First-principles data

With r2SCAN+rVV10, we obtain for CaTe(100) [Fm-3m] deposited on BaCeO3(010) [Pnma] a separation work of 0.921 J m⁻², a minimum interfacial distance of 2.39 Å and an interface dipole of 3.25 eV.